DFT results

Formula & Symmetry & Case & Method & Result \\
\hline
HfV6Sn6 & P6/mmm & (10-11) face, 12.4 Å film & HSE06 hybrid DFT & calculated VBM–CBM gap 0.00 eV \\
Sr2TeBr2 & P-3m1 & Se substituting for Br, 1 in 12 & vdW-DF-cx & total magnetic moment per cell 1 Bohr magnetons; largest single-site spin moment (m_max) 0.613 Bohr magnetons \\